First-principles data

formula & symmetry & theory & remark & result \\
\hline
rhombohedral Ca$_{6}$N$_{2}$Te$_{3}$(11$\bar{2}$0) slab & R$\bar{3}$c & r²SCAN+rVV10 & - & ionization potential (IP) 4.4 eV \\
orthorhombic CaAlO(BO$_{3}$) & Ccc2 & HSE06 & - & calculated min. direct gap 6.55 eV; mass per unit volume 2.59 g cm⁻³; formation energy with respect to competing phases -6 meV per atom \\
tetragonal silver magnesium sulfide (AgMg$_{15}$S$_{16}$) & I4/mmm & r²SCANh & - & net spin moment 0.0 μ_B/atom \\
AgAuAl2O4 & P-6m2 & r2SCAN & - & splitting between the lowest and next conduction bands at the conduction band minimum 1.79 eV; closest approach in energy of the top valence band to the next lower band around the VBM 1.31 eV; smallest principal effective mass of holes 0.50 m0; maximum eigenvalue of the hole effective-mass tensor 10.62 m0; energy separation between the VBM and the opposite-spin valence band edge 0.00 eV; vertical energy spacing from the valence band edge to the next band below 1.39 eV \\
tetragonal barium scandium bismuth oxide (BaSc$_{2}$Bi$_{2}$O) & P4/mmm & r2SCAN & - & net spin moment 0.0 μ_B/atom \\
tetragonal HgCo(SeCN)$_{4}$ & I$\bar{4}$ & r²SCAN+rVV10 & - & bulk elastic modulus 15 GPa \\
monoclinic Ba$_{2}$Y(BO$_{3}$)$_{2}$Cl & P2$_{1}$/m & DD-r²SCANH with spin-orbit coupling & - & calculated VBM–CBM gap 7.5 eV \\
tetragonal ordered Mg$_{0.5}$Hg$_{0.5}$Te(100) slab & I$\bar{4}$2d & r²SCAN+rVV10 & - & surface energy γ 0.4 J/m2 \\
orthorhombic magnesium nickel silicide (MgNiSi$_{3}$) & Cmmm & r2SCAN & - & E$_{f}$ -0.2 eV per atom \\
monoclinic sodium zinc tin arsenide (Na$_{2}$Zn$_{3}$SnAs$_{4}$) & Cm & r2SCAN & - & elastic shear modulus 25 GPa; Young's modulus (Y) 63 GPa \\
L12 Pd$_{3}$Au & - & r2SCAN & - & average volume per atom 16 Å³ per atom \\
Ba4PtO6 & R-3c & r2SCAN & - & mass per unit volume 7.25 g cm⁻³; formation energy with respect to competing phases -27 meV per atom; atomisation energy per atom 5.17 eV per atom \\
monoclinic intermetallic Ho$_{4}$Pd$_{10}$In$_{21}$ & C2/m & r2SCAN & - & mass per unit volume 9.40 g cm⁻³; formation energy with respect to competing phases 8 meV per atom; Fermi-level density of states 0.30 per eV per atom \\
Cd24Zn7CoO32 & Cm & r2SCAN & - & calculated VBM–CBM gap 0.0 eV \\
tetragonal ThGeSe & I4/mmm & r2SCAN & - & net spin moment 0.0 μ_B/atom \\
Tb2FeC4 & Ibam & r2SCAN & 4f levels left out & calculated VBM–CBM gap 0.0 eV \\